Simulation summary

Crystal  Symmetry  Case  Method  Remark  Lowest principal value of the saddle's elastic dipole less the ground state's orientation average (positive if it expands the crystal) [eV]  Middle principal value of the saddle's elastic dipole less the ground state's orientation average (positive if it expands the crystal) [eV]  Highest principal value of the saddle's elastic dipole less the ground state's orientation average (positive if it expands the crystal) [eV]
C-type scandia  -  Sc-vacancy-assisted migration of Sc-site Mg, path: the lowest for long-range travel, charge -4  r2SCAN meta-GGA  the pair may not be bound; a rival form or path lies close; not checked against measurements  -4.5  3.9  11.6
rutile tin dioxide  -  Sn-vacancy-assisted migration of Sn-site Ge, path: the lowest for long-range travel, charge -4  r2SCAN meta-GGA  depends on the cell's size; a rival form or path lies close; not checked against measurements  3.3  14.9  20.9
alpha-quartz germania  P3121, no. 152  O-vacancy-assisted migration of O-site C, path: the lowest for long-range travel along one line, charge -2  HSE06 hybrid DFT  a rival form or path lies close; not checked against measurements  -9.0  3.6  9.8
theta-aluminum oxide  -  interstitial Ta (Ta_i) diffusion, path: the lowest for long-range travel along one line, charge +2  r2SCAN meta-GGA  a rival form or path lies close; the supercell may bias an open shell's anisotropy; not checked against measurements  -4.9  0.2  4.3
CuAu-I ordered In0.5Ga0.5As  -  As-vacancy-assisted migration of As-site Se, an ordered alloy, path: the lowest for long-range travel within one plane, charge +2  r2SCAN meta-GGA  the pair may not be bound; a rival form or path lies close; not checked against measurements  -2.0  -0.5  13.9
4H-silicon carbide  P63mc, no. 186  Si-vacancy-assisted migration of Si-site S, path: the lowest for long-range travel within one plane, charge +1  HSE06 hybrid DFT  a rival form or path lies close; the supercell may bias an open shell's anisotropy; not checked against measurements  -1.2  5.4  30.6
wurtzite BeO  P63mc  Ag migration by the interstitial mechanism, path: the lowest for long-range travel within one plane, charge 0  HSE06 hybrid DFT  a rival form or path lies close; the supercell may bias an open shell's anisotropy; not checked against measurements  -0.1  1.9  12.7
indium phosphide (InP)  -  interstitial Cl (Cl_i) diffusion, path: the lowest for long-range travel, charge -1  DFT (PBEsol)  the same calculation in r2SCAN missed its lab check  -2.0  -0.6  6.3